{"compound": "gas-phase reaction AlMe2(StBu) → AlMe2 + StBu", "method": "ωB97M(2)//PBE0-D3(BJ)", "remark": "not checked against measurements", "bond strength as the dissociation enthalpy at T = 298 K [kJ mol⁻¹]": 389.9}
{"compound": "amorphous In-Ga-Zn oxide (In:Ga:Zn = 5:1:3)", "system": "Zn atom (bonded to 4 O; 2.95 Å from the defect) at an O vacancy (charge 0; the missing O was bonded to 1 Ga and 2 Zn; nearest metals Ga at 1.6 Å, Zn at 1.7 Å, Zn at 1.7 Å, Zn at 3.0 Å and Zn at 3.2 Å)", "method": "DFT-r2SCAN", "remark": "such values missed their lab check; a learned potential made the glass", "C_Q(⁶⁷Zn) [MHz]": 24.0, "asymmetry parameter of the nuclear quadrupole interaction": 0.32}